Within r2SCAN+rVV10, a freestanding (001)-oriented antipolar Pbca ZrO$_{2}$ thin film with a thickness of 6 cation layers (planes indexed using lattice constants 10.1, 5.3, 5.1 Å, after adsorption of 2 H$_{2}$O on each face of the 53 Å² cell) (remark: not checked against measurements) is found to have an avg. cation Bader charge, cation layer no. 1 from surface, avg. of both faces of 2.66 e, an avg. cation Bader charge, cation layer no. 2 from surface, avg. of both faces of 2.68 e and an avg. cation Bader charge, cation layer no. 3 from surface, avg. of both faces of 2.68 e.
a free-standing (111) slab of polar orthorhombic (Pca21) HfO$_{2}$ with 5 cation layers (polar c axis, F⁻ adsorption on the positive face and H⁺ adsorption on the negative face, 1 of each per 45 Å² surface cell) was studied in r2SCAN+rVV10 (remark: not checked against measurements), where its cation Bader charge averaged over cation layer 1 (layer 1 at the positive polar face) equals 2.65 e, its cation Bader charge averaged over cation layer 2 (layer 1 at the positive polar face) equals 2.66 e, its cation Bader charge averaged over cation layer 3 (layer 1 at the positive polar face) equals 2.66 e, its cation Bader charge averaged over cation layer 4 (layer 1 at the positive polar face) equals 2.67 e and its cation Bader charge averaged over cation layer 5 (layer 1 at the positive polar face) equals 2.64 e.